Calculated properties

formula, space group, method, calculated least direct gap [eV]
Zn₂Ga₂Te₅, No. 44, HSE06, 0.98
Ba₃PbCl₈, No. 139, HSE06, 5.76
Hg₇Te₆I₂, No. 44, r²SCAN, 0.81
CsHgScS₃, No. 11, r²SCAN+rVV10, 2.29
NiRhP₃S, No. 7, HSE06, 0.93
CsNaLi3Cl5, Amm2, HSE06, 6.41
La2MgTiO6, Pmma, HSE06, 4.50
TlVO3, Cm, HSE06, 2.80
LiSrAs, No. 62, HSE06, 1.69
CsZnSb₂, No. 14, HSE06, 1.26
La₂Ti₃O₉, No. 165, HSE06, 3.65
CrSeBr, No. 131, HSE06, 0.98